Computed values

[PET-OMat-S (machine-learned potential)] Ca3SnH2 [Cmcm, No. 63], V_{Sn}^0 center, 24-atom cell, from the pure elements: ΔE_f = 2.95 eV